Computed values

* clean Cu(100), ordered monolayer of the alkyne C8H6 (R-C≡CH → RCC* + ½ H2, R = phenyl), 2-molecule cell, 5.26 molecules/nm²: BEEF-vdW on rev-vdW-DF2 geometries (remark: this kind of calculation missed its lab check; such changes were mostly too negative) work function shift ΔΦ on coating -1.52 eV
* clean Co(0001), ordered monolayer of the carboxylic acid C12H25NO2 (R-COOH → RCOO* + ½ H2, R = 11-aminoundecyl), 1-molecule cell, 4.76 molecules/nm²: optB88-vdW on rev-vdW-DF2 geometries (remark: this kind of calculation missed its lab check; such changes were mostly too negative; noisy by about 0.05 eV) work function shift ΔΦ on coating -2.43 eV
* bare (100) surface of ZrN, ordered monolayer of the amine C8H19N (R-NH2 → RNH2*, R = octyl), 1-molecule cell, 4.77 molecules/nm²: optB88-vdW on rev-vdW-DF2 geometries (remark: this kind of calculation missed its lab check; such changes were mostly too negative; noisy by about 0.05 eV; its size may be too small, as electrons can leak through the layer) work function shift ΔΦ on coating -1.10 eV
* clean Ni(111), ordered monolayer of the alkyne C14H26 (R-C≡CH → RCC* + ½ H2, R = dodecyl), 1-molecule cell, 4.81 molecules/nm²: BEEF-vdW on rev-vdW-DF2 geometries (remark: this kind of calculation missed its lab check; such changes were mostly too negative) work function shift ΔΦ on coating -1.30 eV
* bare RuAl(110), ordered monolayer of the carboxylic acid C12H24O2 (R-COOH → RCOO* + ½ H2, R = undecyl), 3.19 molecules per nm², 2 per cell: rev-vdW-DF2 (remark: this kind of calculation missed its lab check; r2SCAN+rVV10's magnetism here may be an artefact; such changes were mostly too negative) work function shift ΔΦ on coating -1.16 eV
* clean Pt(111), ordered monolayer of the sulfonic acid C4H10O3S (R-SO3H → RSO3* + ½ H2, R = butyl), 1-molecule cell, 3.75 molecules/nm²: optB88-vdW on rev-vdW-DF2 geometries (remark: this kind of calculation missed its lab check; such changes were mostly too negative; noisy by about 0.05 eV) work function shift ΔΦ on coating -0.20 eV
* bare Rh(111), ordered monolayer of the phosphonic acid C12H11O3P (R-PO(OH)2 → RPO3H* + ½ H2, R = biphenyl-4-yl), 4.6 molecules per nm², 2 per cell: optB88-vdW on rev-vdW-DF2 geometries (remark: this kind of calculation missed its lab check; such changes were mostly too negative; noisy by about 0.05 eV) work function shift ΔΦ on coating -2.14 eV
* bare CoSi2(111), ending in a Si-Co-Si trilayer, ordered monolayer of the carboxylic acid C11H5F17O2 (R-COOH → RCOO* + ½ H2, R = 1H,1H,2H,2H-perfluorodecyl), 2-molecule cell, 2.34 molecules/nm²: optB88-vdW on rev-vdW-DF2 geometries (remark: this kind of calculation missed its lab check; such changes were mostly too negative; noisy by about 0.05 eV) work function shift ΔΦ on coating -1.07 eV
* clean Ta(110), ordered monolayer of the sulfonic acid C8H18O3S (R-SO3H → RSO3* + ½ H2, R = octyl), 2-molecule cell, 3.72 molecules/nm²: rev-vdW-DF2 (remark: this kind of calculation missed its lab check; such changes were mostly too negative; its size may be too small, as electrons may leak into the layer) work function shift ΔΦ on coating -3.28 eV
* (0001) plane of low quartz (α-SiO2) with a silanol number of 9.7 OH/nm² (all geminal), ordered monolayer of the silanetriol C7H10O3Si (O-H* + R-Si(OH)3 → O-Si(OH)2R* + H2O, R = benzyl), 2-molecule cell, 3.25 molecules/nm²: BEEF-vdW on rev-vdW-DF2 geometries (remark: this kind of calculation missed its lab check; such changes were mostly too negative; the silanes aren't cross-linked) vacuum level shift ΔE_vac on coating, excluding band bending -0.62 eV
* clean Nb(110), ordered monolayer of the amine C12H27N (R-NH2 → RNH2*, R = dodecyl), 2-molecule cell, 5.21 molecules/nm²: optB88-vdW on rev-vdW-DF2 geometries (remark: this kind of calculation missed its lab check; such changes were mostly too negative; noisy by about 0.05 eV) work function shift ΔΦ on coating -2.79 eV
* uncovered (10-10) surface of hexagonal wurtzite-type ZnO, ordered monolayer of the amine C10H6F17N (R-NH2 → RNH2*, R = 1H,1H,2H,2H-perfluorodecyl), 1-molecule cell, 1.99 molecules/nm²: rev-vdW-DF2 (remark: this kind of calculation missed its lab check; such changes were mostly too negative) vacuum level shift ΔE_vac on coating, excluding band bending -1.16 eV
* clean Ir(111), ordered monolayer of the amine C12H27N (R-NH2 → RNH2*, R = dodecyl), 2-molecule cell, 4.49 molecules/nm²: BEEF-vdW on rev-vdW-DF2 geometries (remark: this kind of calculation missed its lab check; such changes were mostly too negative) work function shift ΔΦ on coating -3.38 eV
* bare tetragonal SrTiO3(001), SrO-ended, ordered monolayer of the phosphonic acid C18H39O3P (R-PO(OH)2 → RPO3H* + H*, R = octadecyl, H* on a surface anion), 3-molecule cell, 4.95 molecules/nm²: BEEF-vdW on rev-vdW-DF2 geometries (remark: this kind of calculation missed its lab check; such changes were mostly too negative) vacuum level shift ΔE_vac on coating, excluding band bending 1.99 eV
* clean h-La2O3(0001) surface, ordered monolayer of the amine C6H7N (R-NH2 → RNH2*, R = phenyl), 2-molecule cell, 2.99 molecules/nm²: optB88-vdW on rev-vdW-DF2 geometries (remark: this kind of calculation missed its lab check; such changes were mostly too negative) vacuum level shift ΔE_vac on coating, excluding band bending -0.49 eV
* bare RuO2(110), ordered monolayer of the amine C6H7N (R-NH2 → RNH2*, R = phenyl), 2.55 molecules per nm², 1 per cell: rev-vdW-DF2 (remark: this kind of calculation missed its lab check; r2SCAN+rVV10's magnetism here may be an artefact; such changes were mostly too negative; without spin, though the layer may be magnetic) work function shift ΔΦ on coating -1.45 eV
* clean Au(111), ordered monolayer of the alcohol C18H38O (R-OH → RO* + ½ H2, R = octadecyl), 1-molecule cell, 4.58 molecules/nm²: r2SCAN+rVV10 on rev-vdW-DF2 geometries (remark: this kind of calculation missed its lab check; such changes were mostly too negative; without the herringbone reconstruction) work function shift ΔΦ on coating -0.79 eV
* bare (100) surface of TiN, ordered monolayer of the phosphonic acid C11H26NO3P (R-PO(OH)2 → RPO3H* + ½ H2, R = 11-aminoundecyl), 1-molecule cell, 3.74 molecules/nm²: BEEF-vdW on rev-vdW-DF2 geometries (remark: this kind of calculation missed its lab check; such changes were mostly too negative) work function shift ΔΦ on coating -0.04 eV
* bare (10-10) surface of GaN, ordered monolayer of the thiol C4H10S (R-SH → RS* + H*, R = butyl, H* on a surface anion), 2-molecule cell, 4.06 molecules/nm²: optB88-vdW on rev-vdW-DF2 geometries (remark: this kind of calculation missed its lab check; such changes were mostly too negative) vacuum level shift ΔE_vac on coating, excluding band bending -0.86 eV
* clean Ru(10-10), ordered monolayer of the phosphonic acid C4H11O3P (R-PO(OH)2 → RPO3H* + ½ H2, R = butyl), 1-molecule cell, 4.36 molecules/nm²: r2SCAN+rVV10 on rev-vdW-DF2 geometries (remark: this kind of calculation missed its lab check; such changes were mostly too negative) work function shift ΔΦ on coating -1.48 eV
* bare (10-10) surface of AlN, ordered monolayer of the amine C10H6F17N (R-NH2 → RNH2*, R = 1H,1H,2H,2H-perfluorodecyl), 1-molecule cell, 3.24 molecules/nm²: optB88-vdW on rev-vdW-DF2 geometries (remark: this kind of calculation missed its lab check; such changes were mostly too negative; protons moved, so the layer isn't quite the equation's product) vacuum level shift ΔE_vac on coating, excluding band bending 0.22 eV
* clean Ag(111), ordered monolayer of the carboxylic acid C13H23F3O2 (R-COOH → RCOO* + ½ H2, R = 12,12,12-trifluorododecyl), 2-molecule cell, 3.97 molecules/nm²: r2SCAN+rVV10 on rev-vdW-DF2 geometries (remark: this kind of calculation missed its lab check; such changes were mostly too negative) work function shift ΔΦ on coating 1.10 eV
* uncoated W2N(001) in the tetragonal β-Mo2N structure type, ordered monolayer of the thiol C8H18S (R-SH → RS* + ½ H2, R = octyl), 2-molecule cell, 3.64 molecules/nm²: rev-vdW-DF2 (remark: this kind of calculation missed its lab check; such changes were mostly too negative) work function shift ΔΦ on coating -0.87 eV
* clean rutile SnO2 (110) surface, ordered monolayer of the sulfonic acid C6H6O3S (R-SO3H → RSO3* + H*, R = phenyl, H* on a surface anion), 1-molecule cell, 2.33 molecules/nm²: BEEF-vdW on rev-vdW-DF2 geometries (remark: this kind of calculation missed its lab check; sensitive to the slab's thickness; such changes were mostly too negative) vacuum level shift ΔE_vac on coating, excluding band bending -1.38 eV
* bare (110) surface of NiAl, ordered monolayer of the amine C18H39N (R-NH2 → RNH2*, R = octadecyl), 1-molecule cell, 4.33 molecules/nm²: rev-vdW-DF2 (remark: this kind of calculation missed its lab check; such changes were mostly too negative) work function shift ΔΦ on coating -2.86 eV
* anatase-type TiO2 with a clean exposed (101) plane, ordered monolayer of the phosphonic acid C7H9O3P (R-PO(OH)2 → RPO3H* + H*, R = benzyl, H* on a surface anion), 2-molecule cell, 5.17 molecules/nm²: rev-vdW-DF2 (remark: this kind of calculation missed its lab check; such changes were mostly too negative; protons moved, so the layer isn't quite the equation's product) vacuum level shift ΔE_vac on coating, excluding band bending -1.24 eV
* bare Al(111), ordered monolayer of the thiol C10H5F17S (R-SH → RS* + ½ H2, R = 1H,1H,2H,2H-perfluorodecyl), 2.9 molecules per nm², 1 per cell: optB88-vdW on rev-vdW-DF2 geometries (remark: this kind of calculation missed its lab check; such changes were mostly too negative; noisy by about 0.05 eV; a thicker slab binds a little more weakly) work function shift ΔΦ on coating 0.29 eV
* clean W(110), ordered monolayer of the carboxylic acid C3H6O2 (R-COOH → RCOO* + ½ H2, R = ethyl), 1-molecule cell, 3.54 molecules/nm²: rev-vdW-DF2 (remark: this kind of calculation missed its lab check; such changes were mostly too negative; a carboxylate has bent over, and binds through its carbon too) work function shift ΔΦ on coating -1.10 eV
* bare TiC(100), ordered monolayer of the phosphonic acid C6H7O3P (R-PO(OH)2 → RPO3H* + ½ H2, R = phenyl), 3.06 molecules per nm², 2 per cell: r2SCAN+rVV10 on rev-vdW-DF2 geometries (remark: this kind of calculation missed its lab check; such changes were mostly too negative) work function shift ΔΦ on coating -0.35 eV
* clean rutile GeO2 (110) surface, ordered monolayer of the alcohol C12H26O (R-OH → RO* + H*, R = dodecyl, H* on a surface anion), 1-molecule cell, 2.8 molecules/nm²: BEEF-vdW on rev-vdW-DF2 geometries (remark: this kind of calculation missed its lab check; sensitive to the slab's thickness; such changes were mostly too negative) vacuum level shift ΔE_vac on coating, excluding band bending -1.54 eV
* clean Mo(110), ordered monolayer of the carboxylic acid C8H8O2 (R-COOH → RCOO* + ½ H2, R = benzyl), 2-molecule cell, 4.09 molecules/nm²: rev-vdW-DF2 (remark: this kind of calculation missed its lab check; such changes were mostly too negative; a carboxylate has bent over, and binds through its carbon too) work function shift ΔΦ on coating -0.71 eV
* adsorbate-free monoclinic HfO2(-111) surface, ordered monolayer of the phosphonic acid C6H2F5O3P (R-PO(OH)2 → RPO3H* + H*, R = pentafluorophenyl, H* on a surface anion), 3-molecule cell, 3.44 molecules/nm²: BEEF-vdW on rev-vdW-DF2 geometries (remark: this kind of calculation missed its lab check; such changes were mostly too negative) vacuum level shift ΔE_vac on coating, excluding band bending 0.10 eV